hafnium zirconate in Pc, gallium-aluminum pair (GaHf–AlHf), polar orthorhombic phase, Hf and Zr in alternate (001) planes, charge -1, spin 1/2, about C1 symmetry, nucleus: Zr with 7 O at 2.02 to 2.31 Å, 2.22 Å from the atom with the most spin | r2SCAN on HSE06 geometries (remark: this charge is never the stable one; the sign means little, as η is near 1) | quadrupole coupling eQVzz/h of ⁹¹Zr: -31.9 MHz